DFT results

Compound & Symmetry & System & Method & Remark & Specific surface energy [J m⁻²] & expt. \\
\hline
Pd5Ni & P4/mmm & (101) surface, 5.3 Å film & HSE & doubtful: it includes the strain energy of another functional's geometry & 1.61 & - \\
orthorhombic In5PAs4 & Imm2, No. 44 & (100) face, film thickness 8.6 Å & GGA-PBEsol & - & 0.57 & - \\
tetragonal intermetallic TiGaAl & I4_1/amd, No. 141 & (001) face, film thickness 12.0 Å & r2SCAN+SOC & - & 1.75 & - \\
tetragonal intermetallic TiPd3Zn2 & P4/mmm, No. 123 & (110) face, film thickness 8.1 Å & PET-OMat-S (machine-learned potential) & - & 1.42 & - \\
rhombohedral sodium mercury fluoride (NaHgF3) & R3c, No. 161 & (11-20) face, film thickness 5.9 Å & LDA & doubtful: it includes the strain energy of another functional's geometry & 0.38 & - \\
hcp Sn & P6_3/mmc, No. 194 & (11-20) face, film thickness 8.4 Å & GGA-PBEsol & - & 0.46 & Sn (I41/amd): mean surface energy = 0.685 J/m² (solid-vapour, at the melting point) \\
tetragonal sodium magnesium tin selenide (Na2MgSnSe4) & I-4, No. 82 & (100) face, film thickness 13.8 Å & LDA & doubtful: it includes the strain energy of another functional's geometry & 0.41 & - \\
monoclinic SrAsH & P2_1/m, No. 11 & (110) face, film thickness 6.3 Å & r2SCAN+D3(BJ)+SOC & doubtful: it includes the strain energy of another functional's geometry & 0.47 & - \\
PtPd4 & I4/m & (110) surface, 8.7 Å film & r²SCAN & - & 1.83 & - \\
monoclinic yttrium platinum silicide (Y2Pt6Si) & C2/m, No. 12 & (100) face, film thickness 9.3 Å & GGA-PBEsol & - & 1.80 & - \\
monoclinic Ti4HfC2N3 & C2/m, No. 12 & (001) face, film thickness 19.3 Å & r2SCAN+SOC & doubtful: it includes the strain energy of another functional's geometry & 2.51 & - \\
tetragonal intermetallic Mg5Ni & P4/mmm, No. 123 & (110) face, film thickness 8.8 Å & HSE & doubtful: it includes the strain energy of another functional's geometry & 0.88 & - \\
C14 V2Zr & - & (10-10) face, film thickness 4.5 Å & vdW-DF2 & doubtful: it includes the strain energy of another functional's geometry & 1.86 & - \\
Al2SiS & I-42d & (110) surface, 15.7 Å film & WC & doubtful: it includes the strain energy of another functional's geometry & 0.81 & - \\
tetragonal strontium lanthanum gallium oxide (SrLaGaO4) & I4mm, No. 107 & (100) face, film thickness 5.8 Å & r²SCAN & - & 1.33 & - \\
monoclinic intermetallic V3WCr & C2/m, No. 12 & (001) face, film thickness 17.5 Å & HSE & doubtful: it includes the strain energy of another functional's geometry & 3.08 & - \\